Calculated properties

When Hf impurity in the Σ5 (001) twist GB of bcc Mo (Mo substitutional site, 1.7 Å off the boundary plane, 1 solute/0.99 nm²) is calculated with DFT (r2SCAN) (remark: this method missed its lab check), the energy change on moving the solute from a substitutional site in bulk Mo to the segregation site is -0.17 eV.